Simulation summary

| Compound | Symmetry | Functional | Result |
|---|---|---|---|
| AgNO3 | No. 161 | r2SCAN meta-GGA | first-neighbor distance r(N–O) 1.26 Å; first-neighbor distance r(Ag–O) 2.41 Å |
| Ti3WZn2 | No. 123 | r2SCAN meta-GGA | first-neighbor distance r(Ti–W) 2.70 Å; first-neighbor distance r(Ti–Zn) 2.74 Å |
| Sr4Ca4Co5Fe3O24 | No. 1 | r²SCAN+U | first-neighbor distance r(Co–O) 1.77 Å; first-neighbor distance r(Fe–O) 1.85 Å; first-neighbor distance r(Ca–O) 2.33 Å; first-neighbor distance r(Sr–O) 2.47 Å |
| CsPdNpTe3 | P21/m | r²SCAN+rVV10 | first-neighbor distance r(Pd–Te) 2.64 Å; first-neighbor distance r(Np–Te) 3.05 Å; first-neighbor distance r(Cs–Te) 3.80 Å |
| K2UO2(C2O4)(SO4)·3H2O | P-1 | r²SCAN+U | first-neighbor distance r(H–O) 0.97 Å; first-neighbor distance r(C–O) 1.25 Å; first-neighbor distance r(S–O) 1.46 Å; first-neighbor distance r(U–O) 1.77 Å; first-neighbor distance r(K–O) 2.68 Å |
| KAg2Br4 | No. 15 | r²SCAN+rVV10 | first-neighbor distance r(Ag–Br) 2.60 Å; first-neighbor distance r(K–Br) 3.23 Å |
| KCoMnCl6 | No. 1 | r²SCAN+U+rVV10 | first-neighbor distance r(Mn–Cl) 2.31 Å; first-neighbor distance r(Co–Cl) 2.36 Å; first-neighbor distance r(K–Cl) 3.06 Å |
| TlAcMn2O6 | No. 44 | r²SCAN+U | first-neighbor distance r(Mn–O) 1.96 Å; first-neighbor distance r(Tl–O) 2.31 Å; first-neighbor distance r(Ac–O) 2.47 Å |
| SrCa2Zn | No. 63 | r2SCAN meta-GGA | first-neighbor distance r(Ca–Zn) 3.16 Å; first-neighbor distance r(Sr–Zn) 3.30 Å |
| B-site ordered inverse spinel NiFe2O4 | No. 91 | r²SCAN+U | first-neighbor distance r(Fe–O) 1.88 Å; first-neighbor distance r(Ni–O) 2.05 Å |
| Th4SeS3 | No. 65 | r2SCAN meta-GGA | first-neighbor distance r(Th–S) 2.83 Å; first-neighbor distance r(Th–Se) 2.95 Å |
| Rb2Fe2US4 | C2/m | r2SCAN meta-GGA | first-neighbor distance r(Fe–S) 2.32 Å; first-neighbor distance r(U–S) 2.77 Å; first-neighbor distance r(Rb–S) 3.31 Å |
| CmAsO3 | No. 11 | r2SCAN meta-GGA | first-neighbor distance r(As–O) 1.76 Å; closest curium–oxygen separation 2.46 Å |
| AgPbPuO5 | No. 15 | r²SCAN+U | first-neighbor distance r(Pu–O) 1.81 Å; first-neighbor distance r(Ag–O) 2.14 Å; first-neighbor distance r(Pb–O) 2.36 Å |
| Hf3AsN | Cmcm | r2SCAN meta-GGA | first-neighbor distance r(Hf–N) 2.20 Å; first-neighbor distance r(Hf–As) 2.68 Å |
| Ca2CeCl8 | C2/m | r²SCAN+rVV10 | first-neighbor distance r(Ce–Cl) 2.57 Å; first-neighbor distance r(Ca–Cl) 2.66 Å |
| NiAuS2 | No. 194 | r2SCAN meta-GGA | first-neighbor distance r(Au–S) 2.30 Å; first-neighbor distance r(Ni–S) 2.30 Å |
| SrPtZn4 | P-6m2 | r2SCAN meta-GGA | first-neighbor distance r(Pt–Zn) 2.63 Å; shortest Zn–Zn bond length 2.65 Å; first-neighbor distance r(Sr–Pt) 3.16 Å |
| ThRh2 | P63/mmc | r2SCAN meta-GGA | first-neighbor distance r(Th–Rh) 2.72 Å; shortest Rh–Rh bond length 2.96 Å |
| KLi2LaCl6 | R3 | r²SCAN+rVV10 | first-neighbor distance r(Li–Cl) 2.49 Å; first-neighbor distance r(La–Cl) 2.81 Å; first-neighbor distance r(K–Cl) 3.00 Å |
| Tl2Sb2OF10 | No. 13 | r2SCAN meta-GGA | first-neighbor distance r(Sb–F) 1.91 Å; first-neighbor distance r(Sb–O) 1.93 Å; first-neighbor distance r(Tl–F) 2.68 Å |
| TiV2B6 | No. 191 | r2SCAN meta-GGA | shortest B–B bond length 1.71 Å; first-neighbor distance r(V–B) 2.31 Å; first-neighbor distance r(Ti–B) 2.32 Å |
| Ti3Mn2Al | No. 123 | r2SCAN meta-GGA | first-neighbor distance r(Ti–Mn) 2.50 Å; first-neighbor distance r(Ti–Al) 2.78 Å |
| C4H7NO4 | No. 15 | r²SCAN+rVV10 | first-neighbor distance r(H–N) 1.03 Å; first-neighbor distance r(H–O) 1.04 Å; first-neighbor distance r(C–H) 1.09 Å; first-neighbor distance r(C–O) 1.23 Å |